Relaxed structures from a DFT study of interstitial O near the interface of SiO2 on Si(110)

They can include metastable forms and reference structures, such as a clean host or a free molecule. Learned potentials proposed many of the starting structures, and made any amorphous part.

A periodic cell (H6O74Si152, charge -1, net moment 1 μB), relaxed in r2SCAN:
232
Lattice="10.8886 0 0 0 11.5491 0 -0.1241 0.8352 31.0585" pbc="T T T"
O 1.797 1.261 0.11
Si 1.481 4.238 0.468
Si 7.879 2.163 0.628
Si 2.885 2.388 0.585
Si 7.926 6.088 0.627
Si 2.849 6.11 0.683
Si 1.433 7.934 0.677
Si 1.089 11.449 0.68
Si 6.66 8.052 0.832
Si 2.722 9.841 0.772
Si 8.015 9.96 0.822
Si 6.564 0.226 0.859
Si 6.638 4.146 0.857
Si 9.462 2.199 2.434
Si 0.003 4.12 2.399
Si 9.479 6.036 2.445
Si 10.843 7.956 2.544
Si 10.771 0.244 2.636
Si 3.938 2.18 2.701
Si 4.037 6.044 2.705
Si 3.993 9.876 2.731
Si 9.44 9.864 2.675
Si 5.293 0.266 2.783
Si 5.325 4.09 2.765
Si 5.375 7.982 2.776
Si 8.149 2.198 4.457
Si 1.245 4.128 4.457
Si 8.145 6.02 4.456
Si 1.255 7.96 4.53
Si 1.246 0.272 4.568
Si 6.774 0.275 4.587
Si 2.587 2.202 4.587
Si 6.773 4.104 4.587
Si 2.615 6.042 4.559
Si 6.78 7.94 4.624
Si 2.597 9.889 4.593
Si 8.104 9.874 4.6
Si 9.464 2.192 6.427
Si 10.818 4.12 6.422
Si 9.456 6.036 6.428
Si 5.384 0.274 6.488
Si 10.816 0.267 6.504
Si 4.01 2.197 6.473
Si 5.39 4.114 6.493
Si 4.009 6.03 6.47
Si 5.377 7.951 6.508
Si 10.813 7.959 6.473
Si 4.019 9.889 6.481
Si 9.463 9.89 6.511
Si 1.31 0.266 8.411
Si 6.739 0.269 8.411
Si 2.669 2.194 8.405
Si 8.103 2.194 8.362
Si 1.301 4.114 8.358
Si 6.74 4.116 8.415
Si 2.667 6.036 8.399
Si 8.1 6.042 8.365
Si 1.308 7.962 8.393
Si 6.735 7.963 8.43
Si 2.673 9.889 8.417
Si 8.096 9.889 8.42
Si 4.027 2.194 10.331
Si 9.473 2.19 10.285
Si 5.391 4.119 10.342
Si 10.832 4.119 10.288
Si 4.029 6.043 10.325
Si 9.473 6.046 10.285
Si 10.844 7.967 10.327
Si 9.479 9.888 10.327
Si 5.388 11.816 10.337
Si 10.838 11.815 10.329
Si 5.392 7.967 10.362
Si 4.03 9.889 10.352
Si 2.66 2.193 12.246
Si 8.12 2.19 12.214
Si 1.307 4.126 12.218
Si 2.676 6.047 12.246
Si 8.127 6.048 12.218
Si 6.765 11.806 12.245
Si 6.765 4.122 12.254
Si 1.312 7.971 12.27
Si 6.764 7.976 12.284
Si 2.677 9.893 12.286
Si 8.137 9.89 12.255
Si 1.308 11.81 12.257
Si 4.055 2.181 14.14
Si 9.506 2.189 14.113
Si -0.037 4.119 14.147
Si 9.487 6.054 14.136
Si 5.398 4.11 14.176
Si 4.064 6.063 14.152
Si -0.032 7.971 14.214
Si 5.401 7.987 14.217
Si 4.022 9.898 14.238
Si 9.485 9.886 14.189
Si -0.036 11.811 14.186
Si 5.403 11.817 14.164
Si 8.203 2.199 16.046
Si 1.449 4.104 15.983
Si 8.069 6.046 16.006
Si 2.766 2.164 16.088
Si 6.773 4.091 16.085
Si 2.711 6.063 16.058
Si 8.068 9.901 16.072
Si 1.321 11.845 16.12
Si 6.776 11.853 16.071
Si 1.291 7.963 16.184
Si 6.697 7.982 16.192
Si 2.667 9.893 16.199
Si 9.5 5.936 17.831
Si 9.631 2.326 17.949
Si 0.177 4.19 17.896
Si 4.117 2.177 18.036
Si 4.029 5.986 18.001
Si 10.678 7.957 18.04
Si 9.418 9.958 17.97
Si 5.463 11.797 18.022
Si 5.452 4.107 18.054
Si -0.049 11.816 18.05
Si 5.301 7.935 18.167
Si 4.001 9.971 18.185
O 8.571 2.756 19.139
O 8.574 5.511 19.133
H 3.205 2.177 19.22
O 1.011 4.33 19.327
O 3.084 5.954 19.342
O 6.451 11.721 19.335
O 6.367 4.129 19.435
O 8.552 10.106 19.366
O 0.868 11.597 19.394
O 6.178 7.67 19.55
O 3.142 10.292 19.562
Si 7.958 4.136 19.742
Si 1.908 5.329 20.254
Si 0.28 7.926 20.336
Si 7.447 10.859 20.275
Si 1.776 10.668 20.375
O 1.021 6.557 20.814
O 1.076 9.267 20.758
H 9.839 7.96 20.968
Si 6.186 8.158 21.095
O 6.668 9.704 21.089
O 8.35 4.123 21.278
O 8.102 11.897 21.318
O 2.527 4.529 21.496
O 4.7 8.125 21.737
O 1.961 11.496 21.725
O 7.103 7.195 22.029
O 3.109 2.114 22.374
O 4.983 3.974 22.378
Si 3.386 3.692 22.562
Si 7.733 0.823 22.828
O 6.634 2.002 22.817
Si 8.789 4.588 22.75
O 9.257 6.144 22.824
Si 2.122 0.974 22.97
O 10.019 3.693 23.255
Si 8.175 7.276 23.27
Si 4.518 8.304 23.346
Si 6.122 3.414 23.405
O 8.48 8.866 23.439
O 0.753 1.679 23.473
O 9.068 1.275 23.577
O 7.413 4.371 23.595
O 7.065 11.143 23.595
O 3.326 9.303 23.658
Si 10.252 2.269 24.011
O 4.171 6.847 23.979
O 5.905 8.87 23.967
O 2.983 4.048 24.098
Si 7.287 9.683 24.213
O 2.773 11.752 24.223
O 0.897 9.83 24.464
Si 2.42 10.206 24.663
O 7.826 6.85 24.815
O 5.399 3.296 24.855
H 0.315 10.359 25.199
Si 3.959 3.832 25.39
Si 3.664 6.731 25.519
O 10.142 2.566 25.603
O 2.068 7.003 25.599
O 7.582 9.859 25.786
O 10.291 7.074 25.862
O 8.986 4.858 26.108
O 4.072 5.28 26.108
Si 8.801 6.462 26.056
O 2.928 10.009 26.212
O 10.674 11.124 26.177
H 6.724 12.23 26.218
O 4.458 7.875 26.332
O 3.373 2.754 26.407
Si 0.824 7.009 26.629
Si 9.437 3.449 26.754
Si 6.822 10.891 26.797
Si 4.109 9.296 27.035
O 5.349 10.301 27.055
O 1.357 1.394 27.357
O 8.111 2.773 27.406
O 8.139 7.02 27.425
O 0.979 5.662 27.501
Si 0.338 11.698 27.511
Si 2.613 2.27 27.74
O 0.935 8.19 27.697
O 10.397 3.659 28.041
O 7.534 10.964 28.245
O 1.132 10.64 28.536
O 9.946 12.139 28.482
O 2.115 3.577 28.574
Si 0.782 4.488 28.564
O 3.828 8.875 28.588
O 9.67 9.485 28.617
O 3.659 1.45 28.675
O 7.3 4.931 28.693
O 5.913 2.761 28.811
Si 7.417 3.331 28.753
Si 7.398 6.53 28.766
Si 0.379 9.233 28.771
O 5.904 7.155 28.877
Si 8.983 10.925 28.937
Si 4.735 8.01 29.609
Si 4.767 2.045 29.675
O 8.249 2.921 30.102
O 0.542 5.032 30.082
O 8.279 6.929 30.089
O 0.58 8.662 30.276
O 3.75 7.019 30.441
O 8.802 11.005 30.545
O 5.444 0.899 30.596
O 5.465 9.024 30.641
H 3.425 10.789 30.609
O 4.062 3.131 30.663
H 5.579 5.058 30.768

A periodic cell (H6O74Si152, net moment 2 μB), relaxed in r2SCAN:
232
Lattice="10.8886 0 0 0 11.5491 0 -0.1241 0.8352 31.0585" pbc="T T T"
Si 1.51 4.088 0.53
Si 1.497 0.32 0.583
Si 7.931 2.152 0.619
Si 7.964 6.082 0.624
Si 1.427 7.903 0.626
Si 2.858 6.042 0.657
Si 2.723 9.867 0.674
Si 6.621 0.21 0.83
Si 2.911 2.2 0.762
Si 6.675 4.134 0.834
Si 6.681 8.035 0.847
Si 8.069 9.926 0.785
Si 9.501 2.199 2.428
Si 0.03 4.112 2.434
Si 9.517 6.043 2.441
Si 0.02 0.293 2.478
Si 0 7.956 2.526
Si 9.539 9.91 2.604
Si 4.058 6.044 2.684
Si 3.981 9.883 2.673
Si 5.342 0.242 2.761
Si 4.048 2.207 2.787
Si 5.4 4.117 2.767
Si 5.379 7.989 2.768
Si 8.181 2.19 4.438
Si 8.188 6.04 4.446
Si 1.289 0.281 4.494
Si 1.282 4.128 4.47
Si 2.654 6.039 4.549
Si 1.291 7.965 4.514
Si 8.181 9.894 4.543
Si 6.811 0.269 4.571
Si 2.636 2.2 4.615
Si 6.829 4.125 4.588
Si 6.821 7.972 4.593
Si 2.636 9.89 4.569
Si 10.853 0.268 6.444
Si 9.491 2.197 6.409
Si 10.847 4.12 6.42
Si 9.489 6.051 6.42
Si 5.422 0.27 6.475
Si 4.052 2.203 6.491
Si 5.43 4.118 6.482
Si 4.051 6.044 6.455
Si 5.423 7.965 6.489
Si 10.854 7.963 6.46
Si 4.048 9.898 6.464
Si 9.499 9.897 6.481
Si 8.133 2.192 8.347
Si 1.334 0.274 8.371
Si 6.766 0.273 8.4
Si 2.697 2.196 8.406
Si 1.328 4.125 8.352
Si 6.77 4.124 8.407
Si 2.701 6.041 8.383
Si 8.13 6.046 8.354
Si 1.336 7.971 8.385
Si 6.762 7.973 8.422
Si 2.702 9.891 8.4
Si 8.131 9.89 8.397
Si 4.047 2.199 10.331
Si 9.494 2.197 10.273
Si -0.032 4.122 10.279
Si 5.413 4.119 10.33
Si 4.05 6.05 10.316
Si 9.492 6.054 10.279
Si -0.021 7.968 10.317
Si 4.046 9.897 10.342
Si 9.499 9.894 10.312
Si -0.027 11.814 10.3
Si 5.412 11.816 10.325
Si 5.415 7.969 10.354
Si 2.675 2.191 12.241
Si 8.135 2.191 12.2
Si 1.322 4.132 12.21
Si 6.777 4.127 12.245
Si 2.693 6.048 12.234
Si 8.139 6.051 12.207
Si 8.151 9.89 12.241
Si 1.319 11.814 12.238
Si 6.777 11.811 12.238
Si 1.325 7.976 12.263
Si 6.773 7.984 12.287
Si 2.693 9.893 12.276
Si 4.059 2.183 14.138
Si 9.511 2.194 14.102
Si -0.032 4.12 14.133
Si 4.071 6.068 14.145
Si 9.49 6.061 14.129
Si 5.404 4.109 14.163
Si -0.024 7.971 14.204
Si 5.411 7.988 14.227
Si 4.025 9.901 14.234
Si 9.488 9.888 14.181
Si -0.031 11.811 14.168
Si 5.411 11.815 14.155
Si 8.201 2.197 16.032
Si 1.447 4.107 15.968
Si 8.062 6.048 15.991
Si 2.708 6.064 16.043
Si 2.763 2.161 16.082
Si 6.77 4.094 16.073
Si 8.069 9.894 16.063
Si 1.311 11.849 16.107
Si 6.779 11.853 16.06
Si 1.287 7.968 16.18
Si 6.689 7.984 16.219
Si 2.663 9.898 16.189
Si 9.489 5.939 17.815
Si 9.617 2.325 17.94
Si 0.16 4.185 17.872
Si 4.111 2.176 18.029
Si 5.441 4.109 18.038
Si 4.011 5.985 17.994
Si 10.675 7.95 18.035
Si 9.411 9.95 17.967
Si -0.061 11.812 18.043
Si 5.467 11.8 18.012
Si 5.264 7.94 18.202
Si 3.99 9.985 18.176
O 8.56 2.766 19.124
O 8.558 5.517 19.11
H 3.2 2.17 19.211
O 0.983 4.325 19.299
O 3.059 5.937 19.325
O 8.527 10.079 19.349
O 6.461 11.729 19.314
O 6.354 4.133 19.413
O 0.863 11.595 19.374
O 3.14 10.318 19.546
O 6.033 7.68 19.637
Si 7.942 4.144 19.73
Si 1.882 5.311 20.239
Si 0.274 7.919 20.342
Si 7.441 10.855 20.267
Si 1.77 10.672 20.367
O 1.086 9.258 20.72
O 1.002 6.54 20.802
H 9.832 7.97 20.966
O 6.642 9.73 21.09
Si 6.069 8.216 21.175
O 8.319 4.136 21.265
O 8.124 11.89 21.293
O 2.487 4.476 21.457
O 1.934 11.499 21.71
O 4.605 8.293 21.848
O 6.992 7.232 22.083
O 4.948 3.976 22.337
O 3.126 2.076 22.39
Si 3.359 3.662 22.532
O 6.637 2.025 22.733
Si 8.727 4.622 22.741
Si 7.722 0.837 22.79
O 9.181 6.181 22.79
Si 2.078 0.97 22.967
O 0.706 1.764 23.332
O 9.949 3.742 23.274
Si 8.107 7.302 23.283
Si 6.086 3.406 23.355
Si 4.426 8.435 23.478
O 8.447 8.887 23.452
O 9.04 1.284 23.574
O 7.349 4.395 23.579
O 7.025 11.171 23.557
Si 10.229 2.296 23.965
O 4.102 6.917 24.008
O 3.349 9.461 23.956
O 2.951 4.055 24.057
O 5.899 8.877 24.051
O 1.035 9.217 24.144
Si 7.256 9.726 24.208
O 2.586 11.759 24.263
O 5.353 3.219 24.796
O 7.827 6.849 24.835
Si 2.072 10.28 24.872
Si 3.931 3.796 25.332
Si 3.632 6.689 25.539
O 0.603 10.967 25.533
O 10.149 2.539 25.576
H -0.098 10.312 25.608
O 2.025 6.821 25.69
O 7.622 9.979 25.767
O 10.279 7.125 25.923
O 9.034 4.866 26.132
O 4.106 5.225 26.069
Si 8.805 6.468 26.067
H 6.615 0.725 26.299
O 3.286 2.709 26.324
O 4.364 7.819 26.419
O 2.788 9.998 26.367
Si 9.468 3.431 26.733
Si 0.803 7.032 26.699
Si 6.736 10.9 26.783
Si 4.021 9.274 27.05
O 5.298 10.243 26.979
O 8.134 2.782 27.413
O 8.122 7.034 27.423
O 1.367 1.359 27.598
O 1.005 8.32 27.649
Si 2.647 2.315 27.733
O 0.812 5.81 27.755
O 10.468 3.583 28.005
O 7.457 10.898 28.243
O 9.849 12.048 28.351
O 2.177 3.668 28.512
O 9.678 9.441 28.483
O 3.723 1.508 28.648
Si 0.774 4.473 28.613
O 3.842 8.895 28.642
Si 0.532 12.133 28.722
Si 7.468 3.345 28.769
O 7.404 4.945 28.752
Si 7.42 6.547 28.775
Si 0.359 9.194 28.81
O 5.941 2.842 28.877
O 5.909 7.119 28.889
O 1.101 10.63 28.942
Si 8.92 10.821 28.863
Si 4.748 7.987 29.611
Si 4.804 2.064 29.697
O 8.313 2.892 30.1
O 8.298 6.997 30.088
O 0.651 1.334 30.175
O 0.522 4.824 30.186
O 0.472 8.504 30.282
O 3.766 6.976 30.434
O 8.848 10.886 30.484
O 5.51 0.888 30.561
H 3.555 10.711 30.604
O 4.028 3.047 30.731
O 5.496 8.979 30.657
H 5.584 5.026 30.771

A periodic cell (H6O74Si152, charge -2), relaxed in r2SCAN:
232
Lattice="10.8886 0 0 0 11.5491 0 -0.1241 0.8352 31.0585" pbc="T T T"
Si 1.478 4.168 0.477
Si 1.525 0.392 0.598
Si 7.928 2.203 0.629
Si 7.969 6.151 0.63
Si 1.446 7.971 0.627
Si 2.854 6.091 0.67
Si 2.736 9.936 0.686
Si 6.606 0.272 0.825
Si 2.892 2.304 0.778
Si 6.695 4.193 0.844
Si 6.675 8.089 0.839
Si 8.055 9.985 0.759
Si 9.507 2.244 2.433
Si 0.025 4.167 2.417
Si 9.524 6.097 2.446
Si 0.025 0.345 2.483
Si 0.009 8.012 2.529
Si 9.537 9.958 2.587
Si 4.05 6.089 2.7
Si 3.987 9.934 2.688
Si 5.336 0.301 2.766
Si 4.044 2.265 2.798
Si 5.401 4.175 2.771
Si 5.372 8.04 2.765
Si 8.183 2.235 4.445
Si 8.189 6.086 4.45
Si 1.29 0.32 4.505
Si 1.279 4.166 4.464
Si 1.292 8.006 4.524
Si 8.181 9.939 4.534
Si 6.814 0.31 4.572
Si 2.631 2.247 4.626
Si 6.833 4.164 4.59
Si 2.648 6.082 4.564
Si 6.822 8.011 4.588
Si 2.635 9.936 4.579
Si 9.493 2.226 6.417
Si 10.845 4.156 6.421
Si 9.49 6.081 6.424
Si 5.423 0.305 6.478
Si 10.851 0.304 6.453
Si 4.053 2.232 6.498
Si 5.432 4.153 6.486
Si 4.053 6.072 6.463
Si 5.424 7.999 6.487
Si 10.852 7.999 6.468
Si 4.051 9.927 6.47
Si 9.499 9.926 6.479
Si 1.338 0.292 8.379
Si 6.768 0.292 8.406
Si 2.698 2.22 8.414
Si 8.133 2.218 8.355
Si 1.331 4.143 8.354
Si 6.771 4.143 8.412
Si 2.703 6.065 8.391
Si 8.129 6.071 8.359
Si 1.34 7.99 8.389
Si 6.764 7.992 8.422
Si 2.704 9.916 8.408
Si 8.13 9.915 8.397
Si -0.025 0.279 10.307
Si 5.413 0.281 10.332
Si 4.049 2.207 10.34
Si 9.498 2.204 10.279
Si -0.031 4.136 10.282
Si 5.414 4.133 10.337
Si 4.053 6.058 10.324
Si 9.495 6.063 10.28
Si -0.018 7.981 10.321
Si 4.051 9.905 10.35
Si 9.503 9.902 10.311
Si 5.416 7.984 10.358
Si 8.139 2.192 12.208
Si 1.324 4.13 12.216
Si 2.695 6.05 12.244
Si 8.143 6.054 12.211
Si 8.155 9.893 12.242
Si 1.323 11.812 12.248
Si 6.782 11.808 12.244
Si 2.676 2.195 12.251
Si 6.781 4.124 12.252
Si 1.33 7.975 12.268
Si 6.777 7.982 12.29
Si 2.696 9.898 12.286
Si 4.063 2.167 14.149
Si 9.515 2.179 14.112
Si -0.03 4.111 14.141
Si 9.497 6.052 14.129
Si 5.408 4.099 14.172
Si 4.076 6.054 14.155
Si -0.018 7.966 14.209
Si 5.411 7.982 14.231
Si 4.028 9.892 14.247
Si 9.492 9.876 14.181
Si -0.025 11.802 14.182
Si 5.416 11.807 14.164
Si 8.205 2.174 16.043
Si 1.454 4.081 15.974
Si 8.068 6.038 15.99
Si 2.768 2.137 16.097
Si 6.786 4.074 16.076
Si 2.71 6.042 16.054
Si 8.074 9.874 16.065
Si 1.307 11.825 16.135
Si 6.78 11.827 16.076
Si 1.301 7.948 16.181
Si 6.686 7.965 16.224
Si 2.671 9.883 16.213
Si 9.504 5.913 17.803
Si 0.163 4.153 17.872
Si 4.129 2.152 18.042
Si 9.62 2.292 17.954
Si 5.458 4.086 18.038
Si 4.015 5.944 18.003
Si 10.701 7.917 18.042
Si 9.412 9.896 17.973
Si 5.473 11.766 18.038
Si -0.071 11.772 18.079
Si 5.259 7.906 18.214
Si 3.984 9.96 18.222
O 8.568 2.75 19.136
O 8.554 5.505 19.087
H 3.219 2.164 19.225
O 0.981 4.285 19.303
O 3.088 5.848 19.35
O 8.491 9.962 19.336
O 6.482 11.683 19.332
O 6.365 4.116 19.417
O 0.848 11.541 19.409
O 6.049 7.608 19.631
O 3.13 10.302 19.589
Si 7.955 4.137 19.731
Si 1.901 5.233 20.262
Si 0.305 7.861 20.35
Si 7.437 10.763 20.272
Si 1.759 10.643 20.43
O 1.043 6.487 20.813
O 1.088 9.209 20.757
H 9.859 7.886 20.968
O 6.593 9.661 21.084
Si 6.034 8.137 21.175
O 8.359 4.161 21.254
O 8.188 11.76 21.286
O 2.474 4.359 21.465
O 4.545 8.178 21.785
O 1.879 11.472 21.767
O 6.929 7.165 22.117
O 4.95 3.879 22.278
O 3.13 1.976 22.488
O 6.723 2.001 22.581
Si 3.366 3.563 22.555
Si 7.764 0.786 22.753
Si 8.727 4.605 22.757
O 9.148 6.173 22.829
Si 2.081 0.863 23.106
Si 6.107 3.317 23.281
O 9.948 3.708 23.265
Si 8.041 7.266 23.326
O 0.743 1.748 23.448
Si 4.274 8.377 23.402
O 8.309 8.873 23.437
O 7.331 4.348 23.55
O 6.98 11.18 23.527
O 9.066 1.243 23.554
O 3.078 9.375 23.631
Si 10.231 2.275 23.993
O 3.982 6.904 24.016
O 5.701 8.955 24.001
O 3.033 4.04 24.067
Si 7.112 9.722 24.181
O 2.595 11.613 24.361
O 0.503 10.499 24.605
O 5.388 3.024 24.705
H 10.785 9.761 24.72
O 7.769 6.848 24.872
Si 2.073 9.958 24.878
Si 4.06 3.762 25.308
O 1.532 8.381 25.271
O 10.088 2.538 25.592
Si 3.637 6.561 25.576
O 7.495 9.955 25.733
O 10.261 7.233 25.781
O 4.477 5.19 25.932
O 2.135 6.185 26.005
O 9.028 4.907 26.088
Si 8.856 6.522 26.064
O 3.36 2.76 26.347
O 2.908 10.15 26.349
H 6.398 12.199 26.288
Si 0.935 7.304 26.408
O 4.258 7.801 26.411
Si 9.455 3.493 26.736
Si 6.667 10.857 26.809
Si 3.969 9.237 27.103
O 5.34 10.078 27.197
O 8.112 2.844 27.415
O 8.161 7.083 27.426
O 1.357 1.479 27.605
Si 2.605 2.495 27.73
O 0.467 6.07 27.708
O 1.109 8.372 27.7
O 10.45 3.663 27.998
O 7.513 10.982 28.188
O 2.118 3.908 28.366
O 9.877 12.131 28.365
Si 0.694 4.733 28.491
O 9.725 9.514 28.455
O 3.635 1.7 28.722
O 3.753 8.829 28.688
Si 0.559 12.225 28.742
Si 7.469 3.408 28.779
O 7.446 5.007 28.79
Si 7.454 6.609 28.774
Si 0.41 9.247 28.793
Si 8.959 10.881 28.837
O 5.928 2.942 28.891
O 5.929 7.16 28.889
O 1.124 10.718 28.934
Si 4.75 7.992 29.628
Si 4.775 2.203 29.724
O 8.299 2.921 30.11
O 0.52 4.948 30.132
O 8.307 7.077 30.1
O 0.668 1.412 30.199
O 0.457 8.628 30.311
O 3.835 6.966 30.507
O 8.835 10.932 30.46
O 5.467 1.002 30.573
O 5.495 9.028 30.642
H 3.579 10.766 30.627
O 4.039 3.197 30.779
H 5.614 5.093 30.777

A periodic cell (H6O74Si152), relaxed in r2SCAN:
232
Lattice="10.8886 0 0 0 11.5491 0 -0.1241 0.8352 31.0585" pbc="T T T"
O 1.792 1.22 0.161
Si 1.48 4.231 0.449
Si 7.886 2.157 0.599
Si 2.909 2.397 0.573
Si 7.947 6.076 0.601
Si 2.879 6.086 0.663
Si 1.43 7.89 0.657
Si 2.809 9.754 0.738
Si 6.58 0.215 0.838
Si 6.649 4.139 0.832
Si 6.68 8.041 0.802
Si 8.035 9.954 0.798
Si 1.365 11.482 1.019
Si 9.454 2.222 2.416
Si 0.024 4.116 2.392
Si 9.488 6.024 2.429
Si 10.867 7.935 2.545
Si 10.702 0.234 2.686
Si 3.958 2.178 2.692
Si 5.349 4.085 2.748
Si 4.053 6.033 2.693
Si 9.428 9.812 2.673
Si 4.032 9.858 2.75
Si 5.315 0.262 2.766
Si 5.412 7.957 2.759
Si 8.164 6.01 4.448
Si 8.158 2.191 4.453
Si 1.259 4.117 4.452
Si 1.27 7.935 4.533
Si 1.283 0.249 4.575
Si 6.787 0.266 4.58
Si 2.607 2.196 4.578
Si 6.785 4.098 4.578
Si 2.638 6.026 4.553
Si 6.792 7.927 4.625
Si 2.616 9.858 4.594
Si 8.111 9.862 4.608
Si 9.477 2.187 6.42
Si 10.834 4.111 6.418
Si 9.469 6.026 6.424
Si 5.401 0.266 6.484
Si 10.822 0.256 6.498
Si 4.026 2.187 6.47
Si 5.407 4.104 6.488
Si 4.025 6.017 6.469
Si 5.392 7.937 6.509
Si 10.828 7.946 6.475
Si 4.042 9.879 6.483
Si 9.477 9.875 6.511
Si 1.332 0.259 8.4
Si 6.755 0.261 8.408
Si 2.686 2.188 8.401
Si 8.119 2.185 8.359
Si 1.317 4.107 8.355
Si 6.756 4.107 8.411
Si 2.683 6.027 8.397
Si 8.116 6.032 8.362
Si 1.325 7.952 8.393
Si 6.753 7.953 8.429
Si 2.689 9.879 8.414
Si 8.111 9.88 8.42
Si 4.045 2.188 10.328
Si 9.491 2.184 10.281
Si -0.04 4.113 10.285
Si 5.408 4.112 10.338
Si 4.047 6.036 10.323
Si 9.491 6.039 10.281
Si -0.028 7.959 10.326
Si 4.047 9.883 10.348
Si 9.497 9.881 10.324
Si -0.036 11.808 10.32
Si 5.405 11.81 10.332
Si 5.409 7.96 10.359
Si 2.677 2.189 12.241
Si 8.137 2.185 12.21
Si 1.326 4.121 12.214
Si 2.693 6.042 12.243
Si 8.144 6.043 12.213
Si 1.327 11.806 12.248
Si 6.784 11.801 12.241
Si 6.783 4.117 12.25
Si 1.331 7.965 12.267
Si 6.782 7.972 12.281
Si 2.694 9.889 12.282
Si 8.154 9.885 12.251
Si 4.073 2.178 14.135
Si 9.525 2.186 14.108
Si -0.02 4.117 14.143
Si 4.083 6.06 14.148
Si 9.505 6.051 14.13
Si 5.416 4.107 14.172
Si -0.015 7.968 14.21
Si 5.419 7.985 14.213
Si 4.04 9.895 14.233
Si 9.503 9.883 14.184
Si -0.019 11.809 14.179
Si 5.421 11.815 14.158
Si 8.222 2.198 16.042
Si 1.468 4.103 15.978
Si 8.087 6.044 15.999
Si 2.783 2.163 16.081
Si 6.792 4.09 16.081
Si 2.729 6.062 16.054
Si 8.087 9.9 16.067
Si 1.339 11.844 16.113
Si 6.795 11.852 16.064
Si 1.309 7.962 16.18
Si 6.717 7.981 16.187
Si 2.684 9.892 16.193
Si 9.519 5.938 17.824
Si 9.65 2.327 17.946
Si 0.195 4.191 17.892
Si 4.132 2.177 18.03
Si 4.049 5.987 17.998
Si 10.696 7.959 18.037
Si 9.437 9.959 17.966
Si -0.031 11.817 18.046
Si 5.48 11.799 18.014
Si 5.469 4.107 18.051
Si 5.319 7.936 18.162
Si 4.02 9.971 18.177
O 8.588 2.758 19.132
O 8.585 5.514 19.119
H 3.217 2.174 19.21
O 1.031 4.334 19.321
O 3.101 5.958 19.337
O 6.471 11.727 19.323
O 6.383 4.128 19.431
O 8.568 10.108 19.359
O 0.891 11.599 19.388
O 6.195 7.678 19.547
O 3.161 10.29 19.553
Si 7.975 4.139 19.734
Si 1.926 5.333 20.25
Si 0.3 7.93 20.335
Si 7.465 10.866 20.266
Si 1.797 10.67 20.369
O 1.039 6.56 20.81
O 1.095 9.272 20.756
H 9.857 7.966 20.963
Si 6.203 8.172 21.09
O 6.685 9.717 21.085
O 8.374 4.133 21.269
O 8.12 11.903 21.309
O 2.545 4.532 21.491
O 4.72 8.14 21.738
O 1.99 11.5 21.718
O 7.123 7.213 22.027
O 3.141 2.12 22.374
O 5.005 3.989 22.375
Si 3.41 3.7 22.556
Si 8.812 4.602 22.739
Si 7.754 0.834 22.817
O 6.653 2.01 22.808
O 9.277 6.159 22.819
Si 2.148 0.981 22.959
O 10.047 3.714 23.247
Si 8.195 7.291 23.264
Si 4.543 8.317 23.344
Si 6.147 3.424 23.396
O 0.779 1.689 23.457
O 8.501 8.88 23.452
O 9.093 1.291 23.556
O 7.439 4.379 23.587
O 7.096 11.161 23.604
O 3.347 9.309 23.667
Si 10.278 2.283 23.986
O 4.204 6.859 23.979
O 5.925 8.89 23.974
O 3.008 4.058 24.094
Si 7.308 9.7 24.221
O 2.785 11.76 24.223
O 0.924 9.82 24.477
Si 2.445 10.215 24.666
O 5.426 3.305 24.85
O 7.844 6.857 24.809
H 0.337 10.319 25.203
Si 3.989 3.844 25.38
Si 3.696 6.739 25.516
O 10.169 2.56 25.586
O 2.099 7.011 25.601
O 7.591 9.877 25.801
O 10.319 7.054 25.854
Si 8.823 6.456 26.037
O 8.994 4.851 26.092
O 4.102 5.289 26.107
O 2.96 10.029 26.219
O 10.676 11.067 26.228
H 6.706 12.239 26.24
O 4.486 7.882 26.336
O 3.4 2.773 26.408
Si 0.851 7.003 26.619
Si 9.454 3.442 26.727
Si 6.835 10.902 26.818
Si 4.129 9.298 27.04
O 5.378 10.291 27.12
O 1.391 1.373 27.327
O 8.131 2.763 27.388
O 8.169 7.014 27.414
O 1.024 5.661 27.503
Si 0.366 11.69 27.524
Si 2.634 2.261 27.72
O 0.94 8.189 27.69
O 10.411 3.66 28.018
O 7.564 11.005 28.265
Si 0.797 4.478 28.545
O 9.994 12.161 28.51
O 2.115 3.543 28.588
O 3.824 8.856 28.59
O 9.676 9.496 28.63
O 1.151 10.639 28.579
O 3.675 1.433 28.659
Si 7.438 3.324 28.729
O 7.313 4.923 28.685
Si 7.426 6.523 28.747
O 5.934 2.752 28.804
Si 0.384 9.231 28.758
O 5.936 7.158 28.878
Si 9.017 10.95 28.94
Si 4.787 2.025 29.649
Si 4.748 7.994 29.592
O 8.268 2.911 30.083
O 0.546 5.015 30.071
O 8.312 6.913 30.072
O 0.578 8.642 30.268
O 3.773 6.987 30.424
O 5.455 0.882 30.582
O 4.065 3.1 30.646
O 5.447 9.014 30.647
H 3.449 10.866 30.564
O 8.877 11.035 30.566
H 5.585 5.044 30.748
